Calculated properties

- rhombohedral Mn2AuN (R-3m, #166), neutral manganese monovacancy (VMn), pure-element reservoirs, 28-atom supercell: MACE-MPA-0 (machine-learned potential) energy of formation 0.98 eV
- monoclinic Cd2Zn6Se5STe2 (Cm, #8): PET-OMat-S (machine-learned potential) enthalpy of formation -0.61 eV atom⁻¹
- Zr3SiC (Cmcm): PBEsol density of states within about 0.4 eV of the Fermi energy 0.653 states/eV per atom, VRH shear modulus G 94.42 GPa, VRH Young's modulus 236.4 GPa, Poisson's ratio (Voigt–Reuss–Hill average) 0.252
- orthorhombic Pt3PdCo2Si6 (Pmm2, #25): optB86b-vdW (remark: doubtful: it includes the strain energy of another functional's geometry) enthalpy of formation -0.51 eV atom⁻¹
- monoclinic WMo2Se6 (Cm, #8), two-dimensional crystal, number of layers: 1: HSE06@PBE EA 3.40 eV
- Rb6Li2Ag4BiSb3 (Cm): PBEsol conduction-band effective mass 0.34 m₀
- orthorhombic Ca2Ni(010) (Pnma, #62), d_slab = 5.9 Å: HSE12s electron work function 2.82 eV
- ZrS2I2 (C2/m), neutral Zr vacancy, 30-atom cell, from the pure elements: rVV10 (remark: doubtful) energy of formation 6.33 eV
- tetragonal CaSc2Pt3(110) (P4/mmm, #123), d_slab = 9.2 Å: r2SCAN electron work function 3.35 eV
- tetragonal Hf5CN4(110) (I4/mmm, #139), d_slab = 9.0 Å: r2SCAN+SOC density of states within about 0.2 eV of the Fermi energy 0.242 states/eV per atom
- keatite (SiO2), iridium at the silicon position (IrSi) (site 1 of 2), 1/12 substitution: HSE06 (remark: doubtful: two programs disagree under PBEsol) lattice constant c 9.083 Å
- Ba2IrRhSb2F2 (P-4m2): PBEsol+DMFT calculated electronic band gap 0.00 eV